Task: estimate the DFT (PBEsol) result for Ni$_3$SO$_6$ (R3, rhombohedral) (remark: not the ground state).
Answer: bulk modulus 170 GPa

Q: What does GFN1-xTB (tight binding) give for Ga$_4$Al$_2$P$_5$As (Pmm2, orthorhombic)?
A: The bulk modulus is 67 GPa.